Computed values

HSE06 + Boltzmann transport with a constant mean free path predicts that SrGa2H2 (P-3m1) (r2SCAN structure) (remark: the same calculation in r2SCAN missed its lab check; its Fermi surface is small, so slight doping could change this greatly; the mean Hall coefficient's sign depends on the scattering that is assumed) has an ordinary weak-field Hall coefficient at 295 K (negative if electron-like) (field along a) of -248 ×10⁻¹⁰ m³/C, an ordinary weak-field Hall coefficient at 295 K (negative if electron-like) (field along c) of 157 ×10⁻¹⁰ m³/C and an ordinary weak-field Hall coefficient at 295 K (negative if electron-like) (averaged over directions) of -113 ×10⁻¹⁰ m³/C.
LAK + Boltzmann transport with a constant mean free path predicts that ullmannite-type PdSbS (P2₁3) (r2SCAN-relaxed structure) (remark: the same calculation in r2SCAN missed its lab check; the mean Hall coefficient's sign depends on the scattering that is assumed) has an ordinary weak-field Hall coefficient at 295 K (negative if electron-like) of 9.68 ×10⁻¹⁰ m³/C.
HSE06 + Boltzmann transport with a constant mean free path gives the yttrium nickel silicide Y₂Ni₃Si₅ (Ibam) (r2SCAN-optimized geometry with lattice parameters c < a < b) (remark: the same calculation in r2SCAN missed its lab check) an ordinary weak-field Hall coefficient at 295 K (negative if electron-like) (field along a) of 3.42 ×10⁻¹⁰ m³/C, an ordinary weak-field Hall coefficient at 295 K (negative if electron-like) (field along b) of 8.60 ×10⁻¹⁰ m³/C, an ordinary weak-field Hall coefficient at 295 K (negative if electron-like) (field along c) of 12.1 ×10⁻¹⁰ m³/C and an ordinary weak-field Hall coefficient at 295 K (negative if electron-like) (averaged over directions) of 8.04 ×10⁻¹⁰ m³/C.
r²SCAN + Boltzmann transport with a constant relaxation time predicts that the hafnium nickel phosphide HfNi₄P₂ (P4₂/mnm) (r2SCAN-relaxed structure) (remark: this method missed its lab check on Hall coefficients for a constant mean free path) has an ordinary weak-field Hall coefficient at 295 K (negative if electron-like) (field along a) of 1.19 ×10⁻¹⁰ m³/C, an ordinary weak-field Hall coefficient at 295 K (negative if electron-like) (field along c) of 2.75 ×10⁻¹⁰ m³/C and an ordinary weak-field Hall coefficient at 295 K (negative if electron-like) (averaged over directions) of 1.71 ×10⁻¹⁰ m³/C.
HSE06 + Boltzmann transport with a constant relaxation time gives the iridium telluride IrTe₂ (C2/m) (r2SCAN-relaxed structure, b < c < a) (remark: the same calculation in r2SCAN missed its lab check on Hall coefficients for a constant mean free path; so anisotropic that a polycrystal's value can lie far from the mean) an ordinary weak-field Hall coefficient at 295 K (negative if electron-like) (averaged over directions) of 1.31 ×10⁻¹⁰ m³/C.
r²SCAN + Boltzmann transport with a constant mean free path predicts that Ca₇Ni₄Sn₁₃ intermetallic (P4/m) (r2SCAN-relaxed structure) (remark: this method missed its lab check; so anisotropic that a polycrystal's value can lie far from the mean) has an ordinary weak-field Hall coefficient at 295 K (negative if electron-like) (field along a) of 3.53 ×10⁻¹⁰ m³/C, an ordinary weak-field Hall coefficient at 295 K (negative if electron-like) (field along c) of 29.9 ×10⁻¹⁰ m³/C and an ordinary weak-field Hall coefficient at 295 K (negative if electron-like) (averaged over directions) of 12.3 ×10⁻¹⁰ m³/C.
r²SCAN + Boltzmann transport with a constant mean free path gives MnP-type PdSn (structure optimized with r2SCAN, axes chosen so that c > a > b) (remark: this method missed its lab check; a component's sign depends on the scattering that is assumed) an ordinary weak-field Hall coefficient at 295 K (negative if electron-like) (field along a) of 0.291 ×10⁻¹⁰ m³/C, an ordinary weak-field Hall coefficient at 295 K (negative if electron-like) (field along b) of -4.67 ×10⁻¹⁰ m³/C, an ordinary weak-field Hall coefficient at 295 K (negative if electron-like) (field along c) of -0.196 ×10⁻¹⁰ m³/C and an ordinary weak-field Hall coefficient at 295 K (negative if electron-like) (averaged over directions) of -1.52 ×10⁻¹⁰ m³/C.
HSE06 + Boltzmann transport with a constant mean free path gives CaCuIn2 (Cmcm) (r2SCAN structure, axes a < c < b) (remark: the same calculation in r2SCAN missed its lab check) an ordinary weak-field Hall coefficient at 295 K (negative if electron-like) (field along a) of -3.07 ×10⁻¹⁰ m³/C, an ordinary weak-field Hall coefficient at 295 K (negative if electron-like) (field along b) of 3.45 ×10⁻¹⁰ m³/C, an ordinary weak-field Hall coefficient at 295 K (negative if electron-like) (field along c) of 2.61 ×10⁻¹⁰ m³/C and an ordinary weak-field Hall coefficient at 295 K (negative if electron-like) (averaged over directions) of 0.998 ×10⁻¹⁰ m³/C.
HSE06 + Boltzmann transport with a constant relaxation time predicts that L12 NbRh₃ (r2SCAN-relaxed structure) (remark: the same calculation in r2SCAN missed its lab check on Hall coefficients for a constant mean free path) has an ordinary weak-field Hall coefficient at 295 K (negative if electron-like) of 3.12 ×10⁻¹⁰ m³/C.
r²SCAN + Boltzmann transport with a constant relaxation time gives ZrGeSb (P4/nmm) (r2SCAN structure) (remark: this method missed its lab check on Hall coefficients for a constant mean free path; a component's sign depends on the scattering that is assumed; so anisotropic that a polycrystal's value can lie far from the mean) an ordinary weak-field Hall coefficient at 295 K (negative if electron-like) (field along a) of -1.37 ×10⁻¹⁰ m³/C, an ordinary weak-field Hall coefficient at 295 K (negative if electron-like) (field along c) of 2.64 ×10⁻¹⁰ m³/C and an ordinary weak-field Hall coefficient at 295 K (negative if electron-like) (averaged over directions) of -0.035 ×10⁻¹⁰ m³/C.
r²SCAN + spin-orbit coupling + Boltzmann transport with a constant mean free path gives LuCu2Si2 (I4/mmm) (r2SCAN structure) (remark: the same calculation in r2SCAN missed its lab check) an ordinary weak-field Hall coefficient at 295 K (negative if electron-like) (field along a) of 2.75 ×10⁻¹⁰ m³/C, an ordinary weak-field Hall coefficient at 295 K (negative if electron-like) (field along c) of 1.24 ×10⁻¹⁰ m³/C and an ordinary weak-field Hall coefficient at 295 K (negative if electron-like) (averaged over directions) of 2.25 ×10⁻¹⁰ m³/C.
PBEsol + Boltzmann transport with a constant mean free path gives the lanthanum cobalt boride LaCo₂B₂ (I4/mmm) (r2SCAN-relaxed structure) (remark: the same calculation in r2SCAN missed its lab check) an ordinary weak-field Hall coefficient at 295 K (negative if electron-like) (field along a) of 0.280 ×10⁻¹⁰ m³/C, an ordinary weak-field Hall coefficient at 295 K (negative if electron-like) (field along c) of 4.97 ×10⁻¹⁰ m³/C and an ordinary weak-field Hall coefficient at 295 K (negative if electron-like) (averaged over directions) of 1.84 ×10⁻¹⁰ m³/C.
LAK + Boltzmann transport with a constant mean free path predicts that the hafnium rhodium germanide HfRhGe (Pnma) (structure optimized with r2SCAN, axes chosen so that c > a > b) (remark: the same calculation in r2SCAN missed its lab check) has an ordinary weak-field Hall coefficient at 295 K (negative if electron-like) (field along a) of -1.29 ×10⁻¹⁰ m³/C, an ordinary weak-field Hall coefficient at 295 K (negative if electron-like) (field along b) of 2.22 ×10⁻¹⁰ m³/C, an ordinary weak-field Hall coefficient at 295 K (negative if electron-like) (field along c) of 1.32 ×10⁻¹⁰ m³/C and an ordinary weak-field Hall coefficient at 295 K (negative if electron-like) (averaged over directions) of 0.751 ×10⁻¹⁰ m³/C.
r²SCAN + Boltzmann transport with a constant mean free path gives the titanium ruthenium phosphide TiRuP (P6̄2m) (r2SCAN-relaxed structure) (remark: this method missed its lab check; a component's sign depends on the scattering that is assumed; so anisotropic that a polycrystal's value can lie far from the mean) an ordinary weak-field Hall coefficient at 295 K (negative if electron-like) (field along a) of 0.149 ×10⁻¹⁰ m³/C, an ordinary weak-field Hall coefficient at 295 K (negative if electron-like) (field along c) of 11.6 ×10⁻¹⁰ m³/C and an ordinary weak-field Hall coefficient at 295 K (negative if electron-like) (averaged over directions) of 3.96 ×10⁻¹⁰ m³/C.
HSE06 + Boltzmann transport with a constant relaxation time gives Ba₅Pb₃ intermetallic (I4/mcm) (r2SCAN-relaxed structure) (remark: the same calculation in r2SCAN missed its lab check on Hall coefficients for a constant mean free path; the structure isn't fully relaxed; its Fermi surface is small, so slight doping could change this greatly; so anisotropic that a polycrystal's value can lie far from the mean) an ordinary weak-field Hall coefficient at 295 K (negative if electron-like) (field along a) of -193 ×10⁻¹⁰ m³/C, an ordinary weak-field Hall coefficient at 295 K (negative if electron-like) (field along c) of 148 ×10⁻¹⁰ m³/C and an ordinary weak-field Hall coefficient at 295 K (negative if electron-like) (averaged over directions) of -79.2 ×10⁻¹⁰ m³/C.
PBEsol + Boltzmann transport with a constant mean free path predicts that the potassium copper antimonide KCu₄Sb₂ (R3̄m) (r2SCAN-relaxed structure) (remark: the same calculation in r2SCAN missed its lab check; the mean Hall coefficient's sign depends on the scattering that is assumed; so anisotropic that a polycrystal's value can lie far from the mean; numerically unsure, as it hardly conducts in one direction) has an ordinary weak-field Hall coefficient at 295 K (negative if electron-like) (field along a) of 20.9 ×10⁻¹⁰ m³/C, an ordinary weak-field Hall coefficient at 295 K (negative if electron-like) (field along c) of 4.99 ×10⁻¹⁰ m³/C and an ordinary weak-field Hall coefficient at 295 K (negative if electron-like) (averaged over directions) of 15.6 ×10⁻¹⁰ m³/C.